DFT results

We ran r2SCAN+rVV10 on (dimethylamino)trimethylsilane adsorbed on pristine W(110) (1.13 nm² cell) and found that its shortest distance from the molecule's N to the surface's W is 2.41 Å, its maximum fractional increase in the molecule's Si-N bond length upon adsorption is 6 % and its net Bader charge on the adsorbed molecule is -0.08 e.

When (ethylcyclopentadienyl)(pyrrolyl)ruthenium adsorbed on model native oxide of W: a-WO3, 4.1 OH nm⁻² (1.46 nm² cell) is calculated with r2SCAN+rVV10 (remark: one patch of a glass that a learned potential made), the shortest distance from the molecule's N to the surface's W is 2.28 Å and the net Bader charge on the adsorbed molecule is 0.17 e.